When the (Ge(Al)–Ca(Al)) defect complex in alpha-Al₂O₃ in #167 (charge +2, spin 1, about C1 symmetry, nucleus: O with 4 Al at 1.88 to 2.15 Å and 1 O at 2.13 Å, 7.14 Å from the atom with the most spin) is calculated with HSE06 hybrid DFT, the p contribution to the site's PAW-sphere spin magnetisation is 0.413 electrons.

We ran HSE06 hybrid DFT on the point defect Zn(Hf) in zircon-type HfSiO₄ (charge -1, spin 1/2, about Cs symmetry, nucleus: O with 1 Si at 1.63 Å and 2 Hf at 2.12 to 2.30 Å, 2.64 Å from the atom with the most spin, mean of 2 alike) (remark: this charge is never the stable one) and found that its p contribution to the site's PAW-sphere spin magnetisation is 0.039 electrons.

We ran HSE06 hybrid DFT on the (V(N)–Si(Al)) defect complex in 2H-AlN (charge -3, spin 1/2, about Cs symmetry, nucleus: N with 4 Al at 1.80 to 2.17 Å, 2.97 Å from the atom with the most spin) and found that its p contribution to the site's PAW-sphere spin magnetisation is 0.017 electrons.

When the (In(Zn)–Ag(Zn)) defect complex in B4 ZnO (charge +1, spin 1/2, about C1 symmetry, nucleus: O with 3 Zn at 1.94 to 1.99 Å and 1 Ag at 2.06 Å, 2.06 Å from the atom with the most spin) is calculated with HSE06 hybrid DFT, the p contribution to the site's PAW-sphere spin magnetisation is 0.131 electrons.

When the (V(Mg)–Ti(Mg)) defect complex in B1 MgO (charge +2, spin 1, about C2v symmetry, nucleus: O with 5 Mg at 2.13 to 2.24 Å, with the most spin, mean of 2 alike) is calculated with HSE06 hybrid DFT (remark: HSE06, which gave the structure, may spread the hole too far), the p contribution to the site's PAW-sphere spin magnetisation is 0.607 electrons.

When Be on Ga's site next to Sn on Ga's site in β-Ga2O3 in C2/m (charge +1, spin 1/2, on the Ga site with 4 O at a mean 1.84 Å and the Ga site with 6 O at a mean 2.00 Å, about Cs symmetry, nucleus: Be with 3 O at 1.59 to 1.67 Å, part of the defect, 1.95 Å from the atom with the most spin) is calculated with HSE06 hybrid DFT, the p contribution to the site's PAW-sphere spin magnetisation is -0.004 electrons.

We ran HSE06 hybrid DFT on Al on Si's site next to Al on Si's site in Si2N2O in Cmc21 (charge +1, spin 3/2, about C1 symmetry, nucleus: N with 2 Si at 1.77 to 1.78 Å and 1 Al at 1.89 Å, 2.91 Å from the atom with the most spin) and found that its p contribution to the site's PAW-sphere spin magnetisation is 0.483 electrons.

We ran HSE06 hybrid DFT on Ga on In's site next to Mg on In's site in bixbyite In2O3 in Ia-3 (charge 0, spin 1/2, on the In site with 6 O at a mean 2.18 Å and the In site with 6 O at a mean 2.19 Å, about C1 symmetry, nucleus: O with 1 Ga at 2.15 Å, 1 Mg at 2.15 Å and 1 In at 2.33 Å, with the most spin) (remark: a lower, rearranged state exists) and found that its p contribution to the site's PAW-sphere spin magnetisation is 0.629 electrons.

When the (Hᵢ–Si(B)) defect complex in c-BN (charge +1, spin 1/2, about C3v symmetry, nucleus: N with 4 B at 1.53 to 1.57 Å, 3.13 Å from the atom with the most spin, mean of 3 alike) is calculated with HSE06 hybrid DFT (remark: this charge is never the stable one), the p contribution to the site's PAW-sphere spin magnetisation is 0.006 electrons.

When N on O's site next to N on O's site in ZrSiO4 in I41/amd (charge +1, spin 1/2, about C1 symmetry, nucleus: N with 1 N at 1.36 Å, 1 Si at 1.77 Å and 2 Zr at 2.25 to 2.43 Å, part of the defect, 1.36 Å from the atom with the most spin) is calculated with HSE06 hybrid DFT (remark: a lower, rearranged state exists), the p contribution to the site's PAW-sphere spin magnetisation is 0.151 electrons.

When Ca on Y's site next to interstitial H in cubic Y2O3 in Ia-3 (charge -1, spin 1/2, on the Y site with 6 O at a mean 2.28 Å, about C1 symmetry, nucleus: O with 4 Y at 2.25 to 2.32 Å, 2.76 Å from the atom with the most spin) is calculated with HSE06 hybrid DFT (remark: this charge is never the stable one), the p contribution to the site's PAW-sphere spin magnetisation is 0.020 electrons.

When the (Zn(Ga)–Li(Zn)) defect complex in InGaZnO₄ in #10 (Ga and Zn ordered in rows, charge -1, spin 1/2, about C1 symmetry, nucleus: O with 1 Li at 1.95 Å and 2 Zn at 1.97 to 2.01 Å, with the most spin) is calculated with HSE06 hybrid DFT, the p contribution to the site's PAW-sphere spin magnetisation is 0.696 electrons.

We ran HSE06 hybrid DFT on the point defect Os(Ti) in tetragonal SrTiO₃ (charge +2, spin 1, about C1 symmetry, nucleus: O with 1 Os at 1.87 Å, 1 Ti at 2.15 Å and 2 Sr at 2.72 to 2.73 Å, 1.87 Å from the atom with the most spin, mean of 2 alike) (remark: some of the distortion may be the host's own) and found that its p contribution to the site's PAW-sphere spin magnetisation is 0.068 electrons.

When the (Gaᵢ–Cd(Ga)) defect complex in hexagonal GaN (charge +1, spin 1/2, about Cs symmetry, nucleus: N with 5 Ga at 2.00 to 2.17 Å, 2.02 Å from the atom with the most spin, mean of 2 alike) is calculated with HSE06 hybrid DFT (remark: this charge is never the stable one), the p contribution to the site's PAW-sphere spin magnetisation is 0.036 electrons.

We ran HSE06 hybrid DFT on the (Al(Hf)–Al(Hf)) defect complex in monoclinic HfO₂ in #14 (charge -1, spin 1/2, about C1 symmetry, nucleus: O with 1 Al at 1.85 Å and 2 Hf at 2.17 to 2.20 Å, 2.38 Å from the atom with the most spin) (remark: this charge is never the stable one) and found that its p contribution to the site's PAW-sphere spin magnetisation is 0.164 electrons.

We ran HSE06 hybrid DFT on the point defect Cr(Zr) in m-ZrO₂ (charge +1, spin 1/2, about C1 symmetry, nucleus: O with 1 Cr at 1.62 Å and 2 Zr at 2.43 to 2.58 Å, 1.62 Å from the atom with the most spin) and found that its p contribution to the site's PAW-sphere spin magnetisation is -0.150 electrons.